DFT results

| crystal | symmetry | functional | remark | energy of mixing from AlCoNiCu and AlCoNiAg in the Pmmm structure [meV/atom] |
|---|---|---|---|---|
| AgAl2Co2CuNi2 | No. 65 | TM | doubtful: it includes the strain energy of another functional's geometry | 11.63 |